First-principles data

AuIn$_2$SnBi (space group P3m1)
functional: GGA-PBEsol
average DOS within approximately ±0.2 eV of the Fermi level: 0.482 states/eV per atom

NdScAs (space group I4/mmm)
functional: r2SCAN+SOC
average DOS within approximately ±0.2 eV of the Fermi level: 0.986 states/eV per atom
highest spin moment of any atom: 3.192 μB
largest absolute orbital contribution to an atom's magnetic moment: 0.596 μB

AgCu$_4$NiSn$_2$ (space group Pmm2)
functional: r²SCAN
average DOS within approximately ±0.2 eV of the Fermi level: 0.347 states/eV per atom

CrPTe$_3$ (space group C2/m)
functional: LDA
average DOS within approximately ±0.2 eV of the Fermi level: 0.379 states/eV per atom
spin polarization ratio near the Fermi energy: -8.60 %
highest spin moment of any atom: 2.597 μB

Zr$_3$W (space group Immm)
functional: GGA-PBEsol
average DOS within approximately ±0.2 eV of the Fermi level: 1.167 states/eV per atom
mean magnitude of the group velocity on the Fermi surface: 3.683 10⁵ m/s
G$_{VRH}$: 45.73 GPa
VRH-averaged elastic modulus E: 121.1 GPa
Poisson's ratio ν$_H$ in the Hill approximation: 0.324
longitudinal acoustic velocity (polycrystalline average): 4.334 km s⁻¹

Sr$_2$In$_6$Si (space group P-3m1)
functional: HSE
average DOS within approximately ±0.2 eV of the Fermi level: 0.393 states/eV per atom

ordered Sr$_{0.2}$Ca$_{0.8}$Ag (space group P4/mmm)
functional: r²SCAN
average DOS within approximately ±0.2 eV of the Fermi level: 0.680 states/eV per atom

TiVO$_4$ (space group I-4m2), (001) in-plane biaxial strain of -1.5%
functional: r²SCAN
average DOS within approximately ±0.2 eV of the Fermi level: 0.546 states/eV per atom
spin polarization ratio near the Fermi energy: 99.99 %
highest spin moment of any atom: 1.050 μB
strain-induced change in total energy: 4.839 meV/atom
⟨σ$_∥$⟩ (tension positive): -4.280 GPa